HSE06 hybrid DFT gives the point defect K_Cd in cadmium telluride (CdTe) a distance from the K atom to its nearest neighbour, Te (charge +1) of 3.42 Å, a displacement of the K atom from the lattice site (charge +1) of 1.50 Å, a distance from the K atom to its nearest neighbour, Te (charge -1) of 3.13 Å and a displacement of the K atom from the lattice site (charge -1) of 2.18 Å. binary-encounter-Bethe (BEB) theory on Hartree-Fock orbitals with an ωB97M-V threshold gives gaseous TeO3 (name: tellurium trioxide) (remark: this method missed its lab check) a peak total electron-impact ionization cross section of 7.19 Å². HSE06 hybrid DFT predicts that the (Sn_In + Zn_In) complex in bixbyite indium oxide in Ia-3 (charge +1, spin 1/2, on the In site with 6 O at a mean 2.19 Å and the In site with 6 O at a mean 2.19 Å, about C1 symmetry, nucleus: Zn with 4 O at 2.01 to 2.15 Å, part of the defect, 2.63 Å from the atom with the most spin) (remark: a lower, rearranged state exists; the sign means little, as η is near 1) has a quadrupole coupling eQVzz/h of ⁶⁷Zn of -9.74 MHz and a field-gradient asymmetry η of 0.98. TASK gives gallium vacancy near the heterointerface of pseudomorphic Al0.25Ga0.75N grown on GaN(0001) (1.0 Å into the GaN from interface 1, the Ga face, (0001), of GaN against Al0.25Ga0.75N, at a site bonded to 4 N) (remark: one site in one model; one charge is only metastable; the defect moves or rebonds away from this site; a broken-symmetry spin state; the same calculation in HSE06 missed its lab check) a transition level above valence band of GaN (+2/+1) of -0.42 eV. PBE0-D3(BJ)/SMD//B3LYP-D4 predicts that the Si-C bond scission of Si(OH)3-CH2F by water in aqueous solution (cluster model of an as-made or plasma-exposed low-k film) (3 further explicit waters, in pure water, an alternative to the lowest path found, associative path) (remark: this method missed its lab check) has a Gibbs energy barrier at 25 °C (largest rise from the reactants or any minimum reached first) of 175.5 kJ/mol. PBE0-D3(BJ)/SMD//B3LYP-D4 predicts that the HF2⁻-induced splitting of the Si–Si linkage in Si(SiH3)2F-SiH3 (a molecular model of silicon) in water with NH4⁺ present (3 further explicit waters, etchant at 1 mol/L, its parts already together, associative path) (remark: this method missed its lab check; no saddle was found, so a constrained structure stands in for it) has a Gibbs energy of the first transition state relative to the separated reactants (Si-F forms and H transfer, 25 °C) of 47.8 kJ/mol. harmonic transition-state theory on RPBE//rev-vdW-DF2 predicts that the reaction MoCp(CO)2(NO)* → MoCp(CO)2* + NO* on Mo(110) precovered with 9.1 CO per nm² (1.75 nm² cell) (remark: the barrier may be too high, as the path starts above the reactants' lowest state; the saddle has no imaginary mode on a rigid slab; a lower path, on which other bonds change too, may exist; any barrier to entering the layer is left out; may be too fast, as any rise to the separated fragments isn't counted) has a log10 of the reaction probability per collision from the gas (300 °C, if the layer doesn't block it) of -12.2. r2SCAN meta-GGA predicts that interstitial O at the interface between SiO2 and Si0.75Ge0.25(001) strained to the Si lattice (1.9 Å into the amorphous SiO2 from interface 1, bonded to 1 Ge + 2 Si at charge +1, bonded to 2 Si at charge -2) (remark: one site in one model; its depth differs with its charge; the same calculation in HSE06 missed its lab check) has an effective correlation energy U (charge 0) of 3.47 eV. r²SCAN on HSE06 geometries predicts that the (Mg_Al + Mg_Al) complex in θ-alumina in C2/m (charge 0, spin 1, on the Al site with 6 O at a mean 1.93 Å and the Al site with 6 O at a mean 1.93 Å, about Ci symmetry, nucleus: O with 2 Al at 1.71 to 1.73 Å and 1 Mg at 1.96 Å, 2.85 Å from the atom with the most spin, mean of 2 alike) (remark: in a test radical the isotropic part was over 25% off the all-electron value) has an isotropic ¹⁷O hyperfine coupling a of -3.53 MHz and an axial ¹⁷O hyperfine coupling b (A∥ = a + 2b) of -3.93 MHz. RPBE on rescaled r²SCAN geometries predicts that a freestanding [2-1-10]-oriented nanowire, 1.25 nm in diameter, of rhenium (Re) in P6_3/mmc (23 atoms per repeat, 300 K, current along the wire) (remark: not checked against measurements) has a ballistic conductance (Fermi level shifted by -0.2 eV) of 17.1 G₀, a ballistic conductance (Fermi level shifted by -0.1 eV) of 16.0 G₀, a ballistic conductance (Fermi level shifted by +0.1 eV) of 18.2 G₀ and a ballistic conductance (Fermi level shifted by +0.2 eV) of 17.3 G₀. r2SCAN meta-GGA predicts that Ti-doped Ge (Fd-3m, 3.12 at.% substitutional Ti, 1.4×10²¹ cm⁻³) (periodic array of neutral dopants, at the undoped r2SCAN lattice, site symmetry -43m) (remark: not checked against measurements) has a mean nearest-neighbor distance of Ti of 2.517 Å, a displacement of Ti from the lattice site of 0.00 Å and a mean nearest-neighbor distance of the replaced atom in the undoped host of 2.458 Å. HISS gives vanadium replacing Al in rhombohedral lanthanum aluminate in R-3c (net spin 1 μB at charge +1 and 2 μB at charge 0) (remark: such values missed their lab check) a vertical emission energy if radiative (electron capture at charge +1) of 2.12 eV, a vertical photoionization energy (electron release from charge 0) of 4.38 eV, a vertical emission energy if radiative (hole capture at charge 0) of 1.78 eV and a vertical photoionization energy (hole release from charge +1) of 4.04 eV. r2SCAN meta-GGA gives Ti_In substitutional defect at a 30° Shockley partial with In core in indium phosphide (InP) in F-43m (Burgers vector 1/6⟨112⟩, line along ⟨110⟩, glide plane (111), core structure: glide set, with its core atoms paired along the line, one defect per 16.7 Å of line) (remark: not checked against measurements) a transition level above the bulk valence band (+1/0, at the core) of 0.90 eV and a transition level above the bulk valence band (+1/0, in the bulk) of 0.66 eV. r²SCAN on r²SCAN+rVV10 geometries gives a surface Ir atom (bonded to 9 Ir, and to N of the adsorbate; 0.2 Å above the adsorbate-free surface's top heavy atom; one of 2 alike) beside intact adsorbed HfCp(NMe2)3 on bare Ir(111) (coverage 0.98 per nm²) (remark: partly dissociated, with a bond stretched by over 18%) a Bader charge of Ir (ground state) of 0.09 e and a Bader charge of Ir (with the core hole, counting its charge) of -0.06 e. B3LYP-D4/C-PCM gives the fourth intermediate in the aqueous cleavage of the Ge-Ge bond of Ge(OH)3-GeH3 (a cluster model of germanium) by water (helped by H3PO4) (3 further explicit waters, etchant at 1 mol/L, associative path; at this point: with the bond broken and a new group on the center) a Ge-Ge distance (bond to the leaving group) of 4.857 Å. r²SCAN+rVV10 gives zincblende Al0.67Sc0.33N with 8.33% of the cations replaced by Ti and 8.33% of the anions by C (stress-free, one quasi-random Al28Sc16Ti4C4N44 cell) (remark: not checked against measurements) an energy relative to the wurtzite phase of 129.5 meV per formula unit. RPA@PBEsol//r²SCAN+rVV10 predicts that the reaction H2O(g) → O(surface) + H2(g) on Ge(100)-(2×1):H (one H per dimer atom) with 1.6 O per nm² adsorbed (1.28 nm² cell) (remark: r2SCAN+rVV10 missed its lab check on metals; a rebuilt layer, which a real surface needn't reach) has a mean reaction energy (from zero up to this coverage) of -0.13 eV. RPBE predicts that Mn/Ru(0001) (single adatom, 1.5% biaxial compression) (remark: the same calculation in r2SCAN+rVV10 missed its lab check on metal adatoms) has an adsorption energy from the free atom (negative if bound) of -3.017 eV. B3LYP-D4/C-PCM predicts that the first transition state in the aqueous oxidation of the Si-Ge bond of Si(GeH3)(SiH3)(OH)-GeH3 (a cluster model of SiGe) by HO2⁻ (3 further explicit waters, etchant at 1 mol/L, multistep oxidation; at this point: Si-O forms) has a Si-Ge distance (bond to the leaving group) of 2.433 Å, a magnitude of the imaginary frequency of 89 cm-1, a Si-O distance (forming bond) of 2.359 Å and an angle between the forming bond and the bond to the leaving group of 176 degrees. harmonic transition-state theory on r²SCAN+rVV10//rev-vdW-DF2 gives the Mo(PF3)* → Mo* + PF3* step on silicon-terminated Mo5Si3(110) (remark: the same calculation in rev-vdW-DF2 missed its lab check on barriers) a log10 of the backward rate constant in s⁻¹ (300 °C, per site at unit coverages) of 4.6. r²SCAN+rVV10 gives one Br atom on free-standing monolayer 1H-WS2 with a double S vacancy spanning both faces at minimum separation (at the transition state for passing through) (remark: bonds of the sheet break open; new bonds form within the sheet; an electronic state is unsure) a harmonic wavenumber of the guest with the sheet held still (highest mode) of 264 cm-1 and a harmonic wavenumber of the guest with the sheet held still (2nd highest mode) of 263 cm-1. HSE06 hybrid DFT predicts that the (Nb_Zr + Sc_Zr) complex in monoclinic zirconia (charge -1, spin 1/2, about C1 symmetry, nucleus: O with 1 Nb at 1.96 Å, 1 Sc at 2.11 Å and 1 Zr at 2.12 Å, 1.96 Å from the atom with the most spin) has a principal ¹⁷O hyperfine value (smallest in size) of -5.31 MHz, a principal ¹⁷O hyperfine value (middle in size) of 6.43 MHz, a principal ¹⁷O hyperfine value (largest in size) of 10.9 MHz and a core-polarization part of the isotropic ¹⁷O hyperfine coupling of 0.38 MHz. binary-encounter-Bethe (BEB) theory on G0W0 levels//ωB97X-D3(BJ) gives gaseous SiMe(NEt2) (name: (diethylamido)(methyl)silicon) (remark: not checked against measurements) a total electron-impact ionization cross section at 10 eV of 0.691 Å², a total electron-impact ionization cross section at 12 eV of 1.58 Å², a total electron-impact ionization cross section at 15 eV of 3.73 Å², a total electron-impact ionization cross section at 20 eV of 8.58 Å², a total electron-impact ionization cross section at 30 eV of 15.4 Å² and a total electron-impact ionization cross section at 50 eV of 20.5 Å². r²SCAN-D4/SMD//B3LYP-D4 with no outer waters and a literature proton hydration energy predicts that the acid dissociation [Co(C3H3O4)(H2O)5]²⁺ ⇌ [Co(C3H2O4)(H2O)4]⁺ + H2O + H⁺ in water (ligand, in any protonation state: malonate) (remark: the same calculation in ωB97M-V/SMD missed its lab check; the method's mean absolute error on like measurements is 4.0 log units) has a pKa at 25 °C of -6.9. PBEsol ΔSCF on r²SCAN+rVV10 geometries predicts that a surface Ta atom (bonded to H and 10 Ta, and to Si and I of the adsorbate; 0.2 Å above the adsorbate-free surface's top heavy atom) beside reacted SiH2I2 (split into SiH (on Ta), H (on Ta) and 2 × I (on Ta)) on clean Ta(110) (coverage 0.81 per nm²) (remark: its lab check passed, but had no case like this; other products may be lower) has a core-level Ta 4f7/2 binding energy (from the Fermi level, calibrated to one measured line) of 22.31 eV and a core-level Ta 4f7/2 binding-energy shift (relative to the substrate's own line) of 0.75 eV. HSE06 hybrid DFT gives a regular Si atom (as a self-trapping site) near the interface of HfO2/SiO2 on Si(110) (1.6 Å into the amorphous SiO2 from interface 3, the second interface of SiO2 with HfO2, at a site bonded to 4 O, Fermi level at the VBM of Si) (remark: one site in one model; not checked against measurements) a formation energy from the neutral site as built (charge 0) of 0.00 eV. r²SCAN ΔSCF predicts that an In atom (with a share of the trapped electrons; neighbours O at 2.14, 2.24 and 2.30 Å; H at 2.10 Å; nearest metal Ga at 2.62 Å; 1.52 Å from the defect) at an O vacancy holding one H (charge -1; as H on metal; the missing O was bonded to 1 In and 2 Ga; nearest metals In at 1.5 Å, Ga at 2.1 Å, Ga at 2.1 Å, In at 3.2 Å and Ga at 3.4 Å) in amorphous indium-gallium oxide (2:1 In:Ga) (remark: not checked against measurements; a learned potential made the glass; the structure isn't a minimum in HSE06; it may ionize in a larger cell; metals trap two of the electrons, and in HSE06 such forms are almost never as stable as charge +1; without the cell's charged background, about 0.2 eV higher per unit of positive charge) has a core-level In 3d binding-energy shift (relative to its element's mean in the defect-free film) of -0.27 eV. r²SCAN-D4//ωB97X-D3(BJ) predicts that the gas-phase ion-pair formation e⁻ + V(NtBu)I3 → VI3⁻ + NtBu⁺ (rearranged) + e⁻ (remark: not checked against measurements; the double hybrid and the other functionals disagree) has a thermochemical threshold energy at 0 K of 7.11 eV. HSE06 hybrid DFT predicts that W on Hf's site next to interstitial H in HfZrO4 in Pc (polar orthorhombic phase, Hf and Zr in alternate (001) planes, charge -2, spin 1/2, about C1 symmetry, nucleus: Hf with 7 O at 2.03 to 2.31 Å, 3.83 Å from the atom with the most spin) (remark: hardly checked against measurements for such a metal; the isotropic part lacks core polarization) has a principal ¹⁷⁷Hf hyperfine value (smallest in size) of 2.61 MHz, a principal ¹⁷⁷Hf hyperfine value (middle in size) of 2.63 MHz and a principal ¹⁷⁷Hf hyperfine value (largest in size) of 3.01 MHz. r²SCAN+rVV10//rev-vdW-DF2 gives Rh(CH2CHCH2)3* → Rh(CH2CHCH2)2* + CH2CHCH2* on CO/Rh(111) (CO precoverage = 7.6 nm⁻²) (1.57 nm² cell) (remark: the same calculation in rev-vdW-DF2 missed its lab check on clean surfaces' barriers; an adsorbed state may be short-lived; the path may rise further; only an estimate, as no saddle converged; the slab's lower magnetic state isn't used) an activation barrier from the adsorbed reactant of 0.33 eV. r²SCAN+rVV10 predicts that the band of the Si-O stretch of O bonded to Hf and Si (mixed with the Hf-O stretch of O bonded to Hf and Si; one mode per cell) at the reacting site before the step Hf-O-H* + Zr(NMe2)4 → Hf-O-Zr(NMe2)3* + HNMe2 (earlier: HfCl4 binds at O-H and loses Cl as HCl, then H2O replaces the grafted group's Cl with OH, releasing HCl (three times)) on alpha-cristobalite SiO2 (101) surface carrying 4.9 × 10¹⁴ single silanols/cm² (1.6 nm² cell) has a mean length of the stretching bonds of 1.608 Å, a Cartesian force constant between the bond's two atoms (along the bond) of 26.6 eV/Å² and a share of the named motion in the band of 51 %. DD-r²SCAN + one-dimensional multiphonon theory with HSE06 coupling predicts that the (B_Si + Ga_Si) complex in silicon (Si) (net spin 1 μB at charge -1 and 0 μB at charge -2) (remark: the pair isn't bound at some charges; the carrier changes its orbital on the way; from an extrapolated curve; other routes probably dominate; such values missed their lab check badly, and real capture can be far faster) has a direct multiphonon capture cross-section at 300 K (electron capture at charge -1) of 3.1e-20 cm².